Computed values

Task: estimate the LAK on r2SCAN geometries result for an O atom (of a hydroxyl; neighbours Ga at 1.94 Å (which has 5 O), Ga at 2.16 Å (5 O); H at 0.978 Å; 0.98 Å from the defect) at interstitial H (charge -1; as a hydroxyl; nearest metals Ga at 2.6 Å, Ga at 2.6 Å, Ga at 2.7 Å, Ga at 2.8 Å and Ga at 2.8 Å) in amorphous In-Ga-O with In:Ga = 1:5 (remark: such values missed their lab check; a learned potential made the glass; metals trap two of the electrons, and in HSE06 such forms are almost never as stable as charge +1; includes a lasting rearrangement of the glass).
Answer: oxygen-17 quadrupolar coupling C_Q -5.05 MHz and asymmetry parameter of the nuclear quadrupole interaction 0.68

Q: What does PBE0-D3(BJ)//ωB97X-D3(BJ) give for the gas-phase ion-pair formation e⁻ + GeMe(OH)3 → Ge(OH)3⁻ + CH3⁺ + e⁻ (remark: not checked against measurements)?
A: The minimum energy thermochemically required for the reaction at 0 K is 11.00 eV.

Task: estimate the PBE0-D3(BJ) on r2SCAN+rVV10 geometries result for the reaction Si-O + HCl → Si-Cl + H-O of one molecule with one Si-O bond in phosphosilicate glass (P/Si molar ratio 0.125, simulated as Si$_{32}$P$_{4}$O$_{74}$) (attack at the Si of one SiO4 unit, 1.63 Å bond picked for low final-state energy, leaving O shared by 2 Si with a bridging angle of 137°) (remark: the glass is a bond-switching model).
Answer: theoretical gamma-point energy gap of the simulation cell before exposure to the molecule 7.93 eV, theoretical transition-state band gap at Γ 6.67 eV and theoretical cell bandgap at the Γ point after the reaction 7.98 eV

Q: What does HSE06 on r2SCAN geometries give for an In atom (bonded to 5 O at 2.11 to 2.21 Å) in amorphous indium gallium zinc oxide with an atomic ratio of In:Ga:Zn = 10:1:1 (non-defective cell, melt-quench realization 4) (remark: such values missed their lab check, which had only other elements; a learned potential made the glass; the sign means little, as η is near 1)?
A: The indium-115 quadrupolar coupling C_Q is -262 MHz.